YGe₃ (Cmcm), at a pressure of 2 GPa; HISS; DOS within ~0.2 eV of EF: 0.272 states/eV per atom
MnN₂Se₂ (P-3m1); LDA; DOS within ~0.2 eV of EF: 0.268 states/eV per atom; spin polarization near EF: -48.86 %; maximum site-projected spin moment: 2.808 Bohr magnetons
Bi-IV; optB88-vdW; DOS within ~0.2 eV of EF: 0.552 states/eV per atom
Bi₂O₂Te (I4/mmm); SCAN+rVV10; DOS within ~0.2 eV of EF: 0.047 states/eV per atom
InMnNb₂ (P4/mmm), -1.5% biaxial strain parallel to (001), zero out-of-plane strain; r2SCAN; DOS within ~0.2 eV of EF: 0.664 states/eV per atom; Fermi-surface average of vF: 4.037 10⁵ m/s; strain energy: 10.45 meV/atom; average of the two in-plane principal stresses (tension taken as positive): -6.643 GPa
CuTa (R-3m); BLYP; DOS within ~0.2 eV of EF: 0.809 states/eV per atom; Fermi-surface average of vF: 5.209 10⁵ m/s; total energy with respect to the CsCl structure type: 29.57 meV/atom
CdZrMg (P4/nmm); LDA; DOS within ~0.2 eV of EF: 0.565 states/eV per atom
Al₅CuAgNi (P3m1); HSE06; DOS within ~0.2 eV of EF: 0.202 states/eV per atom
Al₃CuCo (I4mm), using the RuCuAl₃ cell parameters; WC; DOS within ~0.2 eV of EF: 0.518 states/eV per atom; spin polarization near EF: -38.58 %; maximum site-projected spin moment: 0.330 Bohr magnetons
CuUP₂ (I4/mmm); HSE06; DOS within ~0.2 eV of EF: 0.257 states/eV per atom; spin polarization near EF: 36.99 %; maximum site-projected spin moment: 1.799 Bohr magnetons
Zn₆Pd₂Cr (C2/m), using the CrPd₂Au₆ cell parameters; vdW-DF-C09; DOS within ~0.2 eV of EF: 0.391 states/eV per atom; spin polarization near EF: 6.92 %; maximum site-projected spin moment: 3.736 Bohr magnetons
Hf4AuGeC2 (P-6m2), +1.5% biaxial strain in the (0001) plane; LDA; DOS within ~0.2 eV of EF: 0.451 states/eV per atom
BiInBa₆Sb (P-6); WC; DOS within ~0.2 eV of EF: 0.986 states/eV per atom
CdSe (P6₃/mmc), starting from the NiAs-type structure; LDA; DOS within ~0.2 eV of EF: 0.088 states/eV per atom; Hill shear modulus: 18.03 GPa; VRH-averaged elastic modulus E: 50.25 GPa; second-order elastic constant C11: 101.9 GPa; second-order elastic constant C12: 66.56 GPa; second-order elastic constant C13: 61.50 GPa; vs experimental value: CdSe (P63mc): shear modulus 15 GPa (polycrystal, 298 K), Young's modulus 50 GPa
SbAl₄PAs₄ (Imm2), at a pressure of 2 GPa; r2SCAN; DOS within ~0.2 eV of EF: 0.231 states/eV per atom
BaPd2Sb2 (I4/mmm), +3.6% uniaxial strain along [100], other dimensions held; r2SCAN; DOS within ~0.2 eV of EF: 0.420 states/eV per atom; strain energy: 11.89 meV/atom; longitudinal stress in uniaxial tension (+) or compression (−): 4.135 GPa
Ti₄Mg₂CN (P-3m1), ε = -3% along [0001], all other strain components zero; r2SCAN; DOS within ~0.2 eV of EF: 0.589 states/eV per atom; strain energy: 9.716 meV/atom; longitudinal stress in uniaxial tension (+) or compression (−): -6.922 GPa
FeY₂O₄ (I4/mmm); LDA; DOS within ~0.2 eV of EF: 0.284 states/eV per atom; spin polarization near EF: -65.88 %; maximum site-projected spin moment: 2.026 Bohr magnetons
Al₄CuCoTi₂ (R-3m), +1% (11-20) biaxial strain; r2SCAN; DOS within ~0.2 eV of EF: 0.754 states/eV per atom; strain energy: 1.030 meV/atom; average of the two in-plane principal stresses (tension taken as positive): 1.278 GPa
Ir₂SrO₆ (P-31m), uniaxial strain ∥ [0001]: +1.5%; r2SCAN; DOS within ~0.2 eV of EF: 0.556 states/eV per atom; spin polarization near EF: 45.45 %; maximum site-projected spin moment: 0.599 Bohr magnetons; strain energy: 0.570 meV/atom; longitudinal stress in uniaxial tension (+) or compression (−): 1.034 GPa
InCaF₆ (Fm-3m), +1.5% (001) biaxial strain; BEEF-vdW (remark: doubtful: the average over energy may be far from the value at the Fermi level itself, and can even change the other way); DOS within ~0.2 eV of EF: 1.742 states/eV per atom
Mn₆Hf₂B (Fm-3m); vdW-DF2; DOS within ~0.2 eV of EF: 1.034 states/eV per atom; spin polarization near EF: -32.22 %; maximum site-projected spin moment: 1.861 Bohr magnetons
CoFe₂Ge (P4/mmm); r2SCAN; DOS within ~0.2 eV of EF: 0.632 states/eV per atom; Fermi-surface average of vF: 4.286 10⁵ m/s; spin polarization near EF: -45.93 %; maximum site-projected spin moment: 2.900 Bohr magnetons
CoNiPt2 (P-6m2), on the lattice of CoNiCu2; HSE06; DOS within ~0.2 eV of EF: 0.376 states/eV per atom; spin polarization near EF: -36.37 %; maximum site-projected spin moment: 2.143 Bohr magnetons
PtPd₂CoTe₆ (R-3); HSE12s; DOS within ~0.2 eV of EF: 0.338 states/eV per atom
Mg2Pt4B (Cmmm); vdW-DF3-opt1; DOS within ~0.2 eV of EF: 0.301 states/eV per atom
Ag₂Pd₃ (P4/mmm), +1% (001) biaxial strain; MVS; DOS within ~0.2 eV of EF: 0.787 states/eV per atom
MoV₂Te₆ (C2/m); r2SCAN+rVV10 (remark: doubtful); DOS within ~0.2 eV of EF: 0.349 states/eV per atom
LaGaAsBi (C222₁); r2SCAN (remark: doubtful); DOS within ~0.2 eV of EF: 0.030 states/eV per atom
NbAl₂Hf₂N₅ (R-3m); HISS; DOS within ~0.2 eV of EF: 0.116 states/eV per atom
GaFeY (P4/nmm), -1% (110) biaxial strain; rMS-RPBEl; DOS within ~0.2 eV of EF: 0.587 states/eV per atom; strain energy: 2.689 meV/atom; average of the two in-plane principal stresses (tension taken as positive): -1.902 GPa
TiRu2Al5 (Pmmm); LDA; DOS within ~0.2 eV of EF: 0.347 states/eV per atom